{"compound": "C10H8Br2CdCl2N2", "space_group": "P2_1/c, no. 14", "method": "r2SCAN", "r2SCAN-calculated gap in the absence of spin-orbit effects [eV]": 3.31}
{"compound": "Ca2Pd3O8", "space_group": "R-3m, no. 166", "method": "r2SCAN", "r2SCAN-calculated gap in the absence of spin-orbit effects [eV]": 1.21}
{"compound": "AuSiAs", "space_group": "C2", "method": "r2SCAN", "r2SCAN-calculated gap in the absence of spin-orbit effects [eV]": 0.60}
{"compound": "NH4PO2F2", "space_group": "Pnma, no. 62", "method": "r2SCAN", "r2SCAN-calculated gap in the absence of spin-orbit effects [eV]": 6.18}
{"compound": "C12H10Br2O6", "space_group": "P2_1/c, no. 14", "method": "r2SCAN", "r2SCAN-calculated gap in the absence of spin-orbit effects [eV]": 1.83}
{"compound": "ordered In0.5Ga0.5F2", "space_group": "C2/m, no. 12", "method": "r2SCAN", "r2SCAN-calculated gap in the absence of spin-orbit effects [eV]": 2.87}
{"compound": "NaTlHg2Cl8", "space_group": "P-1", "method": "r2SCAN", "r2SCAN-calculated gap in the absence of spin-orbit effects [eV]": 2.13}
{"compound": "AsSO5", "space_group": "P-1, no. 2", "method": "r2SCAN", "r2SCAN-calculated gap in the absence of spin-orbit effects [eV]": 2.18}